DFT results

At the SevenNet-0 (machine-learned potential) level, Cu2PF (P-4m2, No. 115) shows an elastic constant C44 of 9.76 GPa, a Poisson's ratio (Hill average) of 0.417, a longitudinal speed of sound in a polycrystal of 4.612 km/s, a transverse speed of sound in a polycrystal of 1.742 km/s and an elastic Debye temperature of 248.2 K.

According to SevenNet-l3i5 (machine-learned potential), the hafnium zirconium nitride HfZrN2 (P-6m2, No. 187) has an elastic constant C44 of 118.6 GPa, a Poisson's ratio (Hill average) of 0.286, a longitudinal speed of sound in a polycrystal of 6.581 km/s, a transverse speed of sound in a polycrystal of 3.604 km/s and an elastic Debye temperature of 523.0 K.

At the PET-MAD-S 1.6 (machine-learned potential) level, NaCuClI (P4/mmm) shows an elastic constant C44 of 9.02 GPa, a Poisson's ratio (Hill average) of 0.314, a longitudinal speed of sound in a polycrystal of 3.583 km/s, a transverse speed of sound in a polycrystal of 1.865 km/s and an elastic Debye temperature of 215.6 K.

According to PET-MAD-S 1.6+D3(BJ) (machine-learned potential), Al2NP (P3m1) has an elastic constant C44 of 57.57 GPa, a Poisson's ratio (Hill average) of 0.287, a Vickers hardness (empirical estimate) of 9.541 GPa, a longitudinal speed of sound in a polycrystal of 8.714 km/s, a transverse speed of sound in a polycrystal of 4.759 km/s and an elastic Debye temperature of 644.7 K.

According to SevenNet-0+D3(BJ) (machine-learned potential), SrZrO2I2 (P4mm, No. 99) has an elastic constant C44 of 13.42 GPa and a Poisson's ratio (Hill average) of 0.247.

At the MACE-MPA-0 (machine-learned potential) level, the cobalt platinum silicide Co2PtSi6 (P-3m1, No. 164) shows an elastic constant C44 of 47.86 GPa.

At the MACE-MPA-0 (machine-learned potential) level, SiSn (P6_3mc, No. 186) shows an elastic constant C44 of 25.17 GPa, a Poisson's ratio (Hill average) of 0.322, a Vickers hardness (empirical estimate) of 4.038 GPa, a longitudinal speed of sound in a polycrystal of 4.783 km/s, a transverse speed of sound in a polycrystal of 2.451 km/s and an elastic Debye temperature of 271.2 K.

According to PET-OMAD-S (machine-learned potential), In3Ga2AsN6 (P3m1, No. 156) has an elastic constant C44 of 47.21 GPa.

At the PET-OMat-S (machine-learned potential) level, Al3N2P (P3m1, No. 156) shows an elastic constant C44 of 69.91 GPa, a Poisson's ratio (Hill average) of 0.255, a Vickers hardness (empirical estimate) of 11.36 GPa, a longitudinal speed of sound in a polycrystal of 8.908 km/s, a transverse speed of sound in a polycrystal of 5.109 km/s and an elastic Debye temperature of 710.8 K.

At the PET-OMat-S (machine-learned potential) level, Fe2PtPd5 intermetallic (P4/mmm, No. 123) shows an elastic constant C44 of 96.69 GPa, a Poisson's ratio (Hill average) of 0.307, a longitudinal speed of sound in a polycrystal of 4.549 km/s, a transverse speed of sound in a polycrystal of 2.402 km/s and an elastic Debye temperature of 326.2 K.

At the AM05 level, Sn (Fm-3m, No. 225) shows an elastic constant C44 of 19.15 GPa and a Poisson's ratio (Hill average) of 0.445. In experiments on Sn (β (white), I41/amd), the Poisson's ratio is 0.332.

At the DFT-r2SCAN level, TiAgAl intermetallic (P3m1, No. 156) shows an elastic constant C44 of 32.98 GPa, a Poisson's ratio (Hill average) of 0.319, a longitudinal speed of sound in a polycrystal of 5.254 km/s, a transverse speed of sound in a polycrystal of 2.710 km/s and an elastic Debye temperature of 354.2 K.

At the DFT-PBEsol level, the lead zinc sulfide PbZnS2 (R-3m, No. 166) shows an elastic constant C44 of 30.71 GPa.

At the PET-OMAD-S (machine-learned potential) level, the aluminum gallium oxide AlGaO3 (R3c, No. 161) shows an elastic constant C44 of 108.7 GPa.

At the SevenNet-0 (machine-learned potential) level, HgZnSeTe (R3m, No. 160) shows an elastic constant C44 of 11.30 GPa, a Poisson's ratio (Hill average) of 0.364, a longitudinal speed of sound in a polycrystal of 3.030 km/s, a transverse speed of sound in a polycrystal of 1.401 km/s and an elastic Debye temperature of 151.0 K.

At the EAM (force field) level, Bh CoPt (P-6m2, No. 187) shows an elastic constant C44 of 58.23 GPa.